DFT results

At the r2SCAN level, Mg2PdF6 (P42/mnm) shows a density of 4.17 g/cc, an energy above the convex hull of competing phases of 20 meV atom⁻¹ and an E_coh per atom of 4.43 eV/atom.